Simulation summary

With r2SCAN meta-GGA, we obtain for an extra Ga atom in amorphous Ta4N (relaxed from the largest voids, mean over sites) (remark: a learned potential made the glass) a QTAIM charge of Ga at the saddle point of the hop with the smallest migration barrier of -0.87 e, a Bader volume of Ga at the saddle point of the lowest-barrier hop of 17.5 Å^3, a Ga magnetic moment at the saddle point of the easiest hop of 0 μ_B and a nearest-neighbour distance of Ga at the saddle point of the lowest-barrier hop of 2.45 Å.
Calculations on Ga migration by the vacancy mechanism in RuTi in Pm-3m (on Ru's site, paired with a vacancy of Ru) with r2SCAN meta-GGA yield a Bader charge on Ga in the most stable configuration of -0.99 e, a μ(Ga) in the lowest-energy state of 0 μ_B, a relaxation volume in the lowest-energy state of -1.6 Å^3, a minimum Ga-Ti distance in the ground state of 2.68 Å and a minimum Ga-Ru distance in the ground state of 3.01 Å.
With r2SCAN meta-GGA, we obtain for the carbon-lithium pair (C_As–Li_i) in zinc-blende gallium(III) arsenide in #216 (charge 0) a ⟨q_Bader⟩ over 3 Ga atoms at 5.5 Å from the defect centre of 0.68 e.
With r2SCAN on r2SCAN+rVV10 geometries, we obtain for a surface Ga atom (bonded to H and 3 N; 0.2 Å above the adsorbate-free surface's top heavy atom) beside the adsorbed product of the step H2 → H* + H* (H2 dissociates at a bond to H) on GaN(10-10) (clean surface) (coverage 1.01 per nm²) (remark: the product may have lower forms) an initial-state Bader charge of Ga (no core hole) of 1.46 e and a Ga Bader charge (core-hole state, incl. hole charge) of 1.78 e.
Calculations on gallium diffusion by exchange with a vacancy in WC (tungsten carbide) in #187 (on C's site, paired with a vacancy of C) with r2SCAN meta-GGA yield a Bader charge on Ga in the most stable configuration of -0.36 e, a μ(Ga) in the lowest-energy state of 0 μ_B, a relaxation volume in the lowest-energy state of 10.4 Å^3, a minimum Ga-W distance in the ground state of 2.32 Å and a minimum Ga-C distance in the ground state of 2.84 Å.
Calculations on interstitial gallium diffusion in Mo3Si (trimolybdenum silicide) in #223 with r2SCAN meta-GGA yield a Bader charge on Ga in the most stable configuration of -0.74 e, a μ(Ga) in the lowest-energy state of 0 μ_B, a relaxation volume in the lowest-energy state of 21.1 Å^3, a minimum Ga-Si distance in the ground state of 2.12 Å and a minimum Ga-Mo distance in the ground state of 2.43 Å.
Calculations on a substitutional indium impurity at the gallium site (InGa) in zinc-blende gallium(III) phosphide in #216 (charge 0, atom: Ga with 4 P at 2.35 to 2.36 Å, 3.9 Å from the defect) with r2SCAN meta-GGA yield a ground-state partial charge on gallium from Bader analysis of 0.80 e and a change in Ga Bader charge relative to the perfect crystal of 0.00 e.
Calculations on one additional Ga atom in an amorphous SiO2 network carrying one OH group per six Si atoms (charge +1, mean over cells) with r2SCAN meta-GGA (remark: the glass is a bond-switching model) yield a Q_Bader(Ga) at the initial minimum of the migration path of 1.16 e, an initial-state total magnetic moment for migration of 0.0 μ_B, a distance from Ga to its nearest atom at the start of migration of 2.06 Å and a host strain energy at the start of the migration path of 2.49 eV.
With r2SCAN meta-GGA, we obtain for the magnesium-gallium pair (Mg_Ga–Ga_i) in monoclinic gallia (charge 0, on the Ga site with 6 O at 1.94 to 2.08 Å, atom: Ga with 3 O at 1.79 to 1.94 Å, 1 Ga at 2.22 Å and 1 Mg at 2.56 Å, part of the defect) a ground-state partial charge on gallium from Bader analysis of 1.21 e.